Simulation summary

| formula | case | theory | remark | result |
|---|---|---|---|---|
| amorphous SiO₂ surface with an OH density of 4.1 nm⁻² | reaction O-H* + Si(nPr)Cl3 → O-Si(nPr)Cl2* + HCl (first ligand exchange), 1.45 nm² simulation cell | RPBE//r2SCAN+rVV10 | not checked against measurements; one patch of a glass that a learned potential made | precursor-state adsorption energy before reaction (negative = bound) 0.41 eV; ΔE_rxn from the separated reactants to the separated products 0.09 eV; reaction energy at the most stable site found, from separated reactants to separated products -0.02 eV; pre-desorption reaction energy, from separated reactants to adsorbed products 0.08 eV; desorption energy of the gaseous product 0.01 eV |
| gas-phase dissociative ionization e⁻ + AlMe2(nBu) → AlMe(nBu) + CH3⁺ + 2 e⁻ | - | CCSD(T)//ωB97X-D3(BJ) | not checked against measurements | thermochemical reaction threshold ΔE(0 K) 13.36 eV |
| wurtzite zinc oxide | Zn-site P, charge state +3, free-carrier scattering neglected, defect concentration 1 × 10²⁰ cm⁻³, directionally averaged | r2SCAN + T-matrix and Boltzmann transport | this method missed its lab check on dopants that give free carriers; the defect's scattering is probably a little low | phonon thermal conductivity k_ph at 300 K for a Casimir length of 20 nm 7.11 W/m·K; phonon thermal conductivity k_ph at 300 K for a Casimir length of 100 nm 11.1 W/m·K; phonon thermal conductivity k_ph at 300 K for a Casimir length of 1000 nm 16.5 W/m·K |
| an adlayer of SiCl on Ni(111) | 0.85 nm² cell | RPBE//rev-vdW-DF2 | not checked against measurements | mean formation energy per adsorbate at 9.4 per nm², referenced to SiH₄(g), HCl(g) and H₂(g) -1.19 eV; mean formation energy per adsorbate at 10.6 per nm², referenced to SiH₄(g), HCl(g) and H₂(g) -1.00 eV |
| fluorinated bixbyite In2O3(111), with 3.4 F per nm² | reaction InCl* + F* + SiCl4(g) → InCl2* + SiFCl3(g) at a top In atom (originally bonded to 3 O and 3 F), 1.78 nm² cell | RPBE//r2SCAN+rVV10 | not checked against measurements; a state may be metastable | ligand-uptake reaction energy -0.58 eV |
| alpha-alumina | O interstitial, charge +2, spin 1, about C1 symmetry, nucleus: Al with 6 O at 1.77 to 1.94 Å, 1.87 Å from the atom with the most spin | r2SCAN on HSE06 geometries | a lower, rearranged state exists; the ground state is unsure; the isotropic part lacks core polarization | ²⁷Al isotropic hyperfine coupling constant -8.99 MHz; ²⁷Al dipolar hyperfine coupling b (A_∥ = a_iso + 2b) 1.52 MHz |
| amorphous SiBCN with 8% H (modelled as Si28B24N54C8H10) | reaction Si-C + H2 → Si-H + H-C of one molecule with one Si-C bond, at one 1.82 Å bond picked for a low transition state, with the attacked Si bonded to 3 N and 1 C, and the leaving C to 1 B and 2 Si at angles of 106° and 133° to the bond | r2SCAN on r2SCAN+rVV10 geometries | barely checked against measurements; the glass is a bond-switching model; other bonds change too; this glass's gap and easiest reactions may be those of defects; probably about 0.2 eV too low, to judge by coupled cluster on molecules; the attacked bond doesn't fully break; counted from a lower form of the glass | TS energy (relative to the isolated molecule and bare glass) 1.45 eV |
| aqueous-phase Si–C scission by HF₂⁻ in the Si(OH)₂F-CH₂SiH₃ cluster model of SiC or SiCO | associative pathway, 3 additional explicit waters, etchant concentration 1 mol/L | PBE0-D3(BJ)/SMD//B3LYP-D4 | this method missed its lab check; the change with temperature is unreliable | lg(k/s⁻¹) per bond from Eyring theory at 80 °C and c(etchant) = 1 mol/L -9.4 |
| an isolated pair of neutral Zn and Cd atoms | lowest electronic state found, the interaction energy over the bare nuclei's repulsion | scalar-relativistic r2SCAN | not checked against measurements | screening function χ at an internuclear separation of 1.4 Å 0.00191; screening function χ at an internuclear separation of 1.5 Å 0.00135; screening function χ at an internuclear separation of 1.6 Å 0.000952; screening function χ at an internuclear separation of 1.8 Å 0.000475; screening function χ at an internuclear separation of 2 Å 0.000234; screening function χ at an internuclear separation of 2.2 Å 0.000111 |
| polar orthorhombic (Pca21) Hf0.5Zr0.5O2 with Sr on 3.12% of the cation sites and compensating vacancies on 1.56% of the O sites | (001) film at -2% biaxial strain, one quasi-random Zr16Hf15SrO63 cell, single domain, axis 1 the long one and 3 along the polarization as counted from fluorite | DFT (LDA) | not checked against measurements | out-of-plane d33,f of a substrate-clamped film -2.90 pm/V |
| lone Cu adatom on pristine Si(100) (asymmetric dimers, p(2×2) periodicity) | prior to any reaction with the substrate | DFT-PBEsol | the same calculation in r2SCAN+rVV10 missed its lab check | energy required to remove the adatom from the surface to vacuum as a free atom 3.31 eV |
| an adatom of Mg on free-standing monolayer 2H-WSe2 | - | dielectric-dependent range-separated hybrid r2SCAN | - | lowest-energy charge state for a mid-gap Fermi level 0.00 e; upper limit of the stable charge-state range 1 e; lowest thermodynamically stable charge state 0.00 e |
| gas-phase dissociation BH(OtBu) → BH + OtBu | - | PBE0-D3(BJ)//ωB97X-D3(BJ) | not checked against measurements | dissociation energy at 0 K 5.36 eV |
| wurtzite Al0.75Sc0.25N with B on 8.33% of the cation sites | (0001) film at +2% biaxial strain, one quasi-random Al32Sc12B4N48 cell, uniform polarization reversal through the layered hexagonal structure | DFT (LDA) | the same calculation in r2SCAN+rVV10 missed its lab check; real films switch at far lower fields | intrinsic switching field from the maximum slope of the energy path, forward 12.4 MV/cm; E_c,int from the path's maximum slope, backward direction 14.5 MV/cm |
| amorphous oxide of In and Ga in the atomic ratio 1:5 | O atom (bonded to 3 Ga at 1.85 to 1.87 Å), quenched sample no. 2, free of defects | r2SCAN with semicore states | such values missed their lab check; a learned potential made the glass | C_Q (e²qQ/h) of ¹⁷O 4.98 MHz |
| reaction MoCp(CO)2(NO)* + O* → MoCp(CO)(NO)* + CO2* on Mo(111) | - | r2SCAN+rVV10//rev-vdW-DF2 | the same calculation in rev-vdW-DF2 missed its lab check; a much lower path may exist; only an estimate, as no saddle converged | activation barrier from reactants adsorbed at infinite separation 2.87 eV |